Calculated properties

Q: What does PBE give for Na2Ti2Sb2O (I4/mmm)?
A: The density of states within about 0.2 eV of the Fermi energy is 0.547 states/eV per atom, the degree of spin polarisation around EF is -12.38 % and the maximum spin magnetic moment on a single atom is 0.148 μ_B.

Q: What does PBE give for trigonal AlInNSb (P3m1, no. 156) (-2% strain applied along the [0001] axis)?
A: The density of states within about 0.2 eV of the Fermi energy is 0.198 states/eV per atom and the uniaxial stress σ (positive in tension) is -2.244 GPa.

Task: estimate the PBE+SOC result for orthorhombic WZrHf2Si4 (Pmmm, no. 47) (pressure: 12 GPa).
Answer: density of states within about 0.2 eV of the Fermi energy 0.541 states/eV per atom

Task: estimate the WC result for tetragonal MoW4 (I4/m, no. 87).
Answer: density of states within about 0.2 eV of the Fermi energy 0.493 states/eV per atom

Task: estimate the LDA result for monoclinic Cd2Si2As3I3 (Cm, no. 8) (remark: doubtful).
Answer: density of states within about 0.2 eV of the Fermi energy 0.268 states/eV per atom

Q: What does PBEsol give for cubic TiBiO3 (Pm-3m, no. 221) (pressure: 8 GPa)?
A: The density of states within about 0.2 eV of the Fermi energy is 0.430 states/eV per atom.

Task: estimate the PBEsol result for tetragonal TlCu2Se2 (I4/mmm, no. 139).
Answer: density of states within about 0.2 eV of the Fermi energy 0.450 states/eV per atom, isotropically averaged Drude plasma energy 3.306 eV, ωp (basal plane) 3.711 eV, unscreened plasma frequency along c 2.288 eV, bulk resistivity × MFP, directional mean 20.87 10⁻¹⁶ Ω m² and basal-plane ρλ 16.34 10⁻¹⁶ Ω m²

Q: What does LDA give for rhombohedral AlInPSb (R3m, no. 160) (-2% biaxial strain parallel to (0001))?
A: The density of states within about 0.2 eV of the Fermi energy is 0.130 states/eV per atom, the ΔE vs. the undeformed cell is 7.511 meV/atom and the avg. in-plane stress (+ = tension) is -2.204 GPa.

Task: estimate the rSCAN result for rock salt titanium carbide (Fm-3m, no. 225) (pressure: 10 GPa).
Answer: density of states within about 0.2 eV of the Fermi energy 0.128 states/eV per atom

Task: estimate the PBEsol result for hexagonal LaNi5 (lanthanum pentanickel) (P6/mmm, no. 191) (with the lattice vectors of LaZn5).
Answer: density of states within about 0.2 eV of the Fermi energy 1.256 states/eV per atom, degree of spin polarisation around EF -59.14 % and maximum spin magnetic moment on a single atom 0.417 μ_B

Q: What does LAK give for TaTiSi2 (Cmmm) (on the lattice of ZrTiSi2)?
A: The density of states within about 0.2 eV of the Fermi energy is 0.525 states/eV per atom.

Task: estimate the TPSS result for trigonal TaWSe3Te (P3m1, no. 156) (-2.4% strain applied along the [11-20] axis).
Answer: density of states within about 0.2 eV of the Fermi energy 0.690 states/eV per atom

Q: What does LDA give for tetragonal Cd2Ru2LaB (P4/mmm, no. 123)?
A: The density of states within about 0.2 eV of the Fermi energy is 0.640 states/eV per atom.

Task: estimate the AM05 result for TaNb2CP2 (Cm).
Answer: density of states within about 0.2 eV of the Fermi energy 0.594 states/eV per atom

Q: What does PBEsol give for rhombohedral Ti5C2N3 (R-3m, no. 166) (with the lattice vectors of Hf5C2N3)?
A: The density of states within about 0.2 eV of the Fermi energy is 0.426 states/eV per atom.

Q: What does PBEsol give for tetragonal Cd4CuRh (I422, no. 97) (remark: doubtful: the k-mesh, or the interpolation on it, may be too coarse)?
A: The density of states within about 0.2 eV of the Fermi energy is 0.224 states/eV per atom.

Task: estimate the PBE result for hexagonal SnPtLu (P-62m, no. 189) (+3% biaxial strain parallel to (0001)).
Answer: density of states within about 0.2 eV of the Fermi energy 0.321 states/eV per atom and avg. in-plane stress (+ = tension) 3.368 GPa

Q: What does WC give for trigonal Pt2S2SeTe (P3m1, no. 156)?
A: The density of states within about 0.2 eV of the Fermi energy is 0.611 states/eV per atom.

Q: What does PBEsol give for AuCuPtSn (F-43m)?
A: The density of states within about 0.2 eV of the Fermi energy is 0.409 states/eV per atom and the avg. Fermi velocity vF is 8.669 10⁵ m/s.

Task: estimate the vdW-DF-cx result for WC-type vanadium nitride (remark: doubtful).
Answer: density of states within about 0.2 eV of the Fermi energy 0.147 states/eV per atom

Q: What does vdW-DF-C09 give for Ca2Fe2OS2F2 (I4/mmm)?
A: The density of states within about 0.2 eV of the Fermi energy is 0.526 states/eV per atom, the degree of spin polarisation around EF is -38.74 % and the maximum spin magnetic moment on a single atom is 2.841 μ_B.

Q: What does PBEsol give for AgCuIn (P3m1)?
A: The density of states within about 0.2 eV of the Fermi energy is 0.224 states/eV per atom.

Q: What does vdW-DF give for orthorhombic NbTiGe2Si2 (F222, no. 22)?
A: The density of states within about 0.2 eV of the Fermi energy is 0.345 states/eV per atom.

Task: estimate the PBEsol result for tetragonal ZrHfC2 (P4/mmm, no. 123) (with the lattice vectors of HfTiC2).
Answer: density of states within about 0.2 eV of the Fermi energy 0.137 states/eV per atom, Voigt–Reuss–Hill shear modulus 227.2 GPa, modulus of elasticity (Hill average) 566.9 GPa, C11 655.8 GPa, C12 297.9 GPa and C13 159.8 GPa